Computed values

With rev-vdW-DF2, we obtain for Ba6Al4(B6O13)(B6O14)(BO3)2 in P-1 an E_f of -2.88 eV per atom.